According to TASK on r2SCAN+rVV10 geometries, wurtzite AlN(0001) sandwiched between short-circuited Zr(0001) electrodes (8 cation planes thick, hcp Zr strained to fit the film, single domain) (remark: the same calculation in HSE06 missed its lab check; an electrode reconstructed; an interface reacted) has an EC − EF at the interface that the polarisation points away from of 2.94 eV, an electron Schottky barrier height with polarization pointing toward the interface of 3.52 eV, a hole SBH at the interface on the tail side of the polarization vector of 3.09 eV and a depth of the valence-band maximum below the electrode Fermi level (P toward the interface) of 2.50 eV.
At the LDA level, polar orthorhombic (Pca21) Hf0.5Zr0.5O2 with Gd on 6.25% of the cation sites and compensating vacancies on 1.56% of the O sites ((001) film at +3% biaxial strain, one quasi-random Hf15Zr15Gd2O63 cell, single domain, axis 1 the long one and 3 along the polarization as counted from fluorite) (remark: not checked against measurements) shows a second-order elastic constant C11 of 233 GPa, a second-order elastic constant C22 of 342 GPa, a second-order elastic constant C33 of 320 GPa, a second-order elastic constant C23 of 104 GPa, a second-order elastic constant C13 of 76 GPa and a second-order elastic constant C12 of 64 GPa.
At the ωB97M-V//ωB97X-D3(BJ) level, the gas-phase dissociation Cu(OiPr)⁺ → Cu⁺ + OiPr (remark: not checked against measurements) shows a dissociation energy D_0 of 2.22 eV.
At the DD-r2SCAN level, the (As_Si–H_i) defect complex in α-quartz silicon dioxide (net spin 1 μB at charge +1 and 0 μB at charge 0, in a metastable form at charge +1) (remark: it has rearranged away from the named sites; one charge is never the lowest (negative U)) shows an offset ΔQ of the potential energy curve minima for charge states +1 and 0 of 4.47 amu^½ Å and a maximum ionic displacement between the +1 and 0 charge states of 1.61 Å.
According to HSE06 on r2SCAN geometries, an O atom (bonded to 2 In and 1 Ga; 2.81 Å from the defect) at an O vacancy holding two H (charge +2; as one H on metal and a hydroxyl; the missing O was bonded to 2 In, 1 Ga and 1 Zn; nearest metals In at 2.1 Å, Zn at 2.2 Å, In at 2.2 Å, Ga at 2.4 Å and Ga at 3.7 Å) in amorphous In-Ga-Zn oxide (In:Ga:Zn = 10:1:1) (remark: such values missed their lab check; a learned potential made the glass) has a C_Q(¹⁷O) of 6.12 MHz.
According to scalar-relativistic LDA, the sulfur–zirconium neutral-atom pair in isolation (lowest electronic state found, head-on collision, by centre-of-mass energy) (remark: not checked against measurements) has a classical turning point at 1 eV of 1.615 Å, a classical turning point at 3 eV of 1.572 Å, a classical turning point at 10 eV of 1.464 Å, a classical turning point at 30 eV of 1.284 Å, a classical turning point at 100 eV of 1.026 Å and a classical turning point at 300 eV of 0.778 Å.
According to RPBE//rev-vdW-DF2, the reaction Co(EtCp)* → Co* + (EtCp)* on Co(0001) (remark: this method puts whole depositions too far uphill) has a ΔEr (each adsorbed species calculated separately) of 0.76 eV.
At the HSE level, Cl on O's site in amorphous In-Ga-Zn oxide (In:Ga:Zn = 3:2:1) (at an O site originally bonded to Ga at 1.88 Å, Zn at 1.98 Å, In at 2.36 Å, In at 2.58 Å) (remark: a learned potential made the glass; not checked against measurements; one site in one model) shows a reaction energy for filling the oxygen vacancy with ½Cl2 (charge state 0 → +1, Fermi level at the CBM, negative if favorable) of -2.81 eV and a reaction energy for filling the oxygen vacancy with ½Cl2 (charge state +2 → +1, Fermi level at the CBM, negative if favorable) of -2.80 eV.
According to scalar-relativistic LDA, the fluorine–scandium neutral-atom pair in isolation (lowest electronic state found, relative to the separate atoms) (remark: not checked against measurements) has an interatomic potential at 0.125 Å of 9510.3 eV, an interatomic potential at 0.15 Å of 6962.8 eV, an interatomic potential at 0.2 Å of 4033.2 eV, an interatomic potential at 0.25 Å of 2513.0 eV, an interatomic potential at 0.3 Å of 1668.5 eV and an interatomic potential at 0.35 Å of 1171.3 eV.
At the PBEsol on rescaled r2SCAN geometries (VASP) level, Ni substituting for Al at the (111) antiphase boundary in Al3Sc (scandium trialuminide) in Pm-3m (with a shift of 1/2[1-10], relative to its site in the bulk) (remark: not checked against measurements) shows a relative energy of the site adjacent to 8 Al and 4 Sc atoms at a distance of 1.1 Å from the middle of the fault of 0.277 eV and a relative energy of the site adjacent to 9 Al and 3 Sc atoms at a distance of 1.1 Å from the middle of the fault of 0.127 eV.
At the r2SCAN-D4//ωB97X-D3(BJ) level, the gas-phase ion-pair formation e⁻ + Ge(vinyl)4 → Ge(vinyl)3⁺ + C2H3⁻ + e⁻ (remark: not checked against measurements) shows a reaction threshold energy from thermochemistry at 0 K of 9.04 eV.
At the ωB97M-V//ωB97X-D3(BJ) level, gaseous CF3COOH (name: trifluoroacetic acid) (remark: the ion is at best metastable) shows a weight of C-centered 2p orbitals in the relaxed anion's excess-electron orbital of 40 %, a weight of O-centered 2p orbitals in the relaxed anion's excess-electron orbital of 36 %, a weight of C-centered 2s orbitals in the relaxed anion's excess-electron orbital of 7 %, a weight of F-centered 2p orbitals in the relaxed anion's excess-electron orbital of 4 %, a proportion of the added electron's orbital lying outside the occupied shells of the free atoms at the optimized anion geometry of 9 % and a root-mean-square radius of the excess electron's orbital at the optimized anion geometry of 1.6 Å.
At the LAK + Landauer transport level, Ti at the Σ9 (221)[1-10] symmetric tilt grain boundary in fcc Rh (substituting for Rh, 1.15 solute atoms per nm²) (remark: the same calculation in r2SCAN missed its lab check on pure metals' clean boundaries; may not be converged) shows a solute contribution to the specific grain boundary resistance of 0.052 fΩ m², a RA product of 0.449 fΩ m², a mean electron reflectance of 50.5 % and an area-normalized Landauer conductance of 1.125 ×10¹⁵ S/m².
According to scalar-relativistic CCSD(T), an isolated pair of neutral Br and Rb atoms (lowest electronic state found, head-on collision, by centre-of-mass energy) (remark: not checked against measurements) has a classical turning point at 1000 eV of 0.622 Å.
According to r²SCAN, an O atom (bonded to 1 In, 1 Ga and 2 Zn; 3.41 Å from the defect) at an O vacancy (charge +2; the missing O was bonded to 1 In, 1 Ga and 1 Zn; nearest metals In at 2.8 Å, Zn at 2.9 Å, Ga at 3.1 Å, In at 3.3 Å and Ga at 3.5 Å) in amorphous In-Ga-Zn oxide (In:Ga:Zn = 2:3:1) (remark: such values missed their lab check; a learned potential made the glass; includes a lasting rearrangement of the glass) has a C_Q(¹⁷O) of 1.64 MHz and a quadrupolar asymmetry parameter ηQ of 0.20.
According to transition-state theory on rev-vdW-DF2//r2SCAN+rVV10, the reaction HfCpCl3 → Hf(C5H5)Cl2* + Cl* (with one of the surface's OH pulled off it and onto the Hf, so that the unit has no bond to the surface; HfCpCl3 = trichloro(cyclopentadienyl)hafnium) on Cu2O(100) with 5.6 bridging OH/nm² (model of native copper oxide) (1.43 nm² cell, gas at 10 Pa) (remark: this method missed its lab check on sticking probabilities; a product has no bond to the surface, and might desorb; an approximate top, which may be no true saddle; includes a rearrangement of the surface; the product can fall back, so it assumes a further step that takes 1 s; with estimated vibrations) has a log₁₀ of the net reaction rate per surface site (s⁻¹) at 150 °C, side reactions ignored of -0.2, a log₁₀ of the net reaction rate per surface site (s⁻¹) at 250 °C, side reactions ignored of -2.8, a log₁₀ of the net reaction rate per surface site (s⁻¹) at 350 °C, side reactions ignored of -4.5 and a log₁₀ of the net reaction rate per surface site (s⁻¹) at 450 °C, side reactions ignored of -5.7.